{"compound": "zinc-blende Si0.5Ge0.5", "system": "vanadium-on-Si substitution, an ordered alloy, charge -1, spin 1, about Td symmetry, nucleus: V with 4 Ge at 2.47 Å, part of the defect and with the most spin", "method": "DD-PBE0 on HSE06 geometries", "remark": "transition-metal guests' couplings missed their lab check; the orbital term is left out, and may be large", "isotropic ⁵¹V hyperfine coupling a [MHz]": -34.9, "axial ⁵¹V hyperfine coupling b (A∥ = a + 2b) [MHz]": 0.00}
{"compound": "4H-SiC", "space_group": "P63mc", "system": "vanadium (V, which isn't a vacancy) on Si's site next to interstitial F, 4H polytype, charge -2, spin 1, on the hexagonal site of Si, about Cs symmetry, nucleus: V with 1 F at 1.92 Å and 4 C at 2.03 to 2.09 Å, part of the defect and with the most spin", "method": "DD-PBE0 on HSE06 geometries", "remark": "transition-metal guests' couplings missed their lab check; the orbital term is left out, and may be large", "isotropic ⁵¹V hyperfine coupling a [MHz]": -71.9, "axial ⁵¹V hyperfine coupling b (A∥ = a + 2b) [MHz]": 8.28}
{"compound": "sinoite (Si2N2O)", "system": "vanadium-on-Si substitution, charge -1, spin 1, about C1 symmetry, nucleus: V with 1 O at 1.81 Å and 3 N at 1.92 to 1.95 Å, part of the defect and with the most spin", "method": "DD-PBE0 on HSE06 geometries", "remark": "transition-metal guests' couplings missed their lab check; the orbital term is left out, and may be large", "isotropic ⁵¹V hyperfine coupling a [MHz]": -103, "axial ⁵¹V hyperfine coupling b (A∥ = a + 2b) [MHz]": -28.2}
{"compound": "diamond cubic Si", "space_group": "Fd-3m, #227", "system": "defect pair of vanadium in an interstitial position and Au on a lattice site, charge +1, spin 1/2, about C2v symmetry, nucleus: V with 9 Si at 2.43 to 2.77 Å and 1 Au at 2.75 Å, part of the defect and with the most spin", "method": "HSE06", "remark": "transition-metal guests' couplings missed their lab check; the ground state is unsure; may be spin-contaminated; the orbital term is left out, and may be large", "isotropic ⁵¹V hyperfine coupling a [MHz]": -170, "axial ⁵¹V hyperfine coupling b (A∥ = a + 2b) [MHz]": 18.6}